{"formula": "B6O", "sg": "R-3m", "case": "wavelength: 248, thickness: 2000, diameter: 50, bias: 3, gap: G0W0, bands: semilocal", "xc": "AMSET (on r²SCAN's bands)", "mobility of electrons in the photodiode [cm²/(V s)]": 8582.6, "mobility of holes in the photodiode [cm²/(V s)]": 3496.4}